First-principles data

r²SCAN+rVV10//rev-vdW-DF2 predicts that the reaction Hf(NH3)CpCl3* → Hf(NH2)CpCl3* + H* on Hf/N-terminated HfN(100) (remark: this method puts whole depositions too far uphill; an adsorbate's ring lies on the surface, and has nearly left its metal) has a reaction energy (each species adsorbed separately) of -0.75 eV.
rev-vdW-DF2 gives the reaction Cu(acac)2* → Cu(CH3C(O)CHC(CH2)O)(acac)* + H* on Al/Cu-terminated θ-CuAl2(101) (acac: acetylacetonate) (remark: this method puts whole depositions too far uphill) a reaction energy (each species adsorbed separately) of 0.23 eV.
r²SCAN+rVV10//rev-vdW-DF2 predicts that the surface reaction Al(CH3CH(CH2)CH3)3(ads) + RuF5(ads) → Al(CH3CH(CH2)CH3)3F(ads) + RuF4(ads) on Al/Ru-terminated RuAl(110) (remark: this method puts whole depositions too far uphill; the energy of spin polarization is rev-vdW-DF2's; the slab's lower magnetic state isn't used) has a reaction energy (each species adsorbed separately) of -0.67 eV.
optB88-vdW//rev-vdW-DF2 predicts that CH3C(C)O* dissociation into CH3CO* and C* on Pt(111) (remark: not checked against measurements) has a reaction energy (each species adsorbed separately) of 0.07 eV.
RPBE//rev-vdW-DF2 gives CH3CNHCH2(ads) → CH3CNHCH(ads) + H(ads) on CoSi2(110) with mixed Co/Si termination (remark: not checked against measurements) a reaction energy (each species adsorbed separately) of 0.27 eV.
r²SCAN+rVV10//rev-vdW-DF2 predicts that the reaction Si2H6* → 2 SiH3* on Rh(111) precovered with 1.3 hfac per nm² (1.57 nm² cell, hfac: hexafluoroacetylacetonate) (remark: not checked against measurements; it may split as it lands; the slab's lower magnetic state isn't used) has a reaction energy (each species adsorbed separately) of -5.39 eV.
HSE06-D3(BJ)//r²SCAN+rVV10 gives the etch step I(g) → I (on its neighbour Si and a further Si), with the surface's Si-Si parted (the first reaction of I• near the Si-Si back bond of (*Si)2(*SiH)SiI) on Si(100)-(2×1), with one H on each dimer atom (1.18 nm² cell) (remark: not checked against measurements; without the halogen atom's spin-orbit coupling) a reaction energy (from the separated reactants to the product) of -0.51 eV.
PBE0-D3(BJ) on r²SCAN+rVV10 geometries gives the reaction Al-O + HBr → Al-Br + H-O of one molecule with one Al-O bond in Al2SiO5 with an amorphous structure (for one 2.09 Å bond chosen for a low-energy transition state, attacked Al bonded to 5 O, leaving O bonded to 1 Si and 2 Al at 92° and 132° to that bond) (remark: the same calculation in r2SCAN+rVV10 missed its lab check on reaction energies; a learned potential made the glass; the search is unsure in glasses with a metal) a reaction energy (from the free gas and the empty glass, negative if favourable) of -0.41 eV.
r²SCAN+rVV10 gives the etch step *Ga + *AsH2 + HCl(g) → *Ga-Cl + AsH3(g) (HCl turning AsH2 into AsH3, with its Cl going to Ga; once the site has reacted with 2 HCl) on clean In0.5Ga0.5As(110) (1.46 nm² surface cell) (remark: not checked against measurements; other bonds change too; the alloy is an ordered stand-in) a reaction energy (from the separated reactants to the separated products, at the best site found) of -0.78 eV.
rev-vdW-DF2//r²SCAN+rVV10 predicts that the reaction CH3* + H* → CH4(g) (recombinative desorption) at a threefold atom at the trench's edge and the dimer atom that it bears (In-CH3 and As-H) on InAs (001) (beta2(2x4) reconstruction, otherwise clean) (2.96 nm² surface cell) (remark: not checked against measurements) has a reaction energy (to the separated products) of -0.49 eV, a reaction energy (to the adsorbed products, before desorption) of -0.65 eV and a desorption energy of the gaseous product of 0.16 eV.
r²SCAN+rVV10//rev-vdW-DF2 predicts that SiBr(CH3)2* → SiBrCH3* + CH3* on W(110) (remark: not checked against measurements) has a reaction energy (each species adsorbed separately) of 0.08 eV.
rev-vdW-DF2 predicts that the elementary step cyclo[C(CH3)CH2CH2CH2CH2]* → cyclo[C(CH3)CH2CH2CH2CH]* + H* on Si-terminated HfSi (210), axes b < c < a (remark: not checked against measurements) has a reaction energy (each species adsorbed separately) of -0.01 eV.
rev-vdW-DF2//r²SCAN+rVV10 predicts that the etch step (*Ge)SiBr3 → *GeBr + SiBr2(g) (SiBr2 leaving) on Ge(111) surface with each topmost Ge atom bonded to one H atom (1.25 nm² surface cell) (remark: not checked against measurements) has a reaction energy (to the adsorbed products, before desorption) of 1.24 eV.
r²SCAN+rVV10 gives the reaction Sr-O + HCl → Sr-Cl + H-O of one molecule with one Sr-O bond in SrTiO3 with an amorphous structure (a single bond of length 2.66 Å selected for low TS energy, target Sr bound to 7 O, departing O bound to 1 Ti plus 3 Sr at 81°, 107° and 136° from the bond) (remark: this method missed its lab check on reaction energies; a learned potential made the glass; other bonds change too; the search is unsure in glasses with a metal; the molecule falls apart with no barrier) a reaction energy (from the free gas and the empty glass, negative if favourable) of -1.99 eV.
rev-vdW-DF2 gives CCOH* → CCO* + H* on η2-CuAl(001) (Al/Cu-terminated, axis convention b < c < a) (remark: not checked against measurements) a reaction energy (each species adsorbed separately) of -0.64 eV.
RPBE//rev-vdW-DF2 predicts that the reaction Al(C2H5)Cl* → Al(C2H5)* + Cl* on Al-terminated D023-ZrAl3(110) (remark: this method puts whole depositions too far uphill) has a reaction energy (each species adsorbed separately) of -0.13 eV.